Simulation summary

clean Mo(110) surface, reaction MoO2Cl2 → MoOCl2* + O* at a full inhibitor layer of N,N-dimethylaniline (bound by PhNMe2 → C8H10N* + ½ H2; 2.0 per nm²), in-plane cell area 1.54 nm², pressure of the gas 10 Pa by transition-state theory on r²SCAN+rVV10 (remark: not checked against measurements; an unconfirmed saddle; with estimated vibrations) → E_a(from adsorbed state, 400 °C) in the Arrhenius rate law 0.66 eV, log10 of the frequency factor for reaction of the adsorbed molecule in s⁻¹ at 400 °C 13.2, log10 of the forward rate constant from the adsorbed state (s⁻¹) at 400 °C 8.2, log10 k_r (reverse reaction, k_r in s⁻¹) at 400 °C 12.3, log10 of the site-normalized forward reaction rate in s⁻¹ at 400 °C, treating the reaction as irreversible 4.2